Calculated properties

Task: estimate the r2SCAN result for FeIr2 (space group Immm, orthorhombic).
Answer: bulk modulus B 279 GPa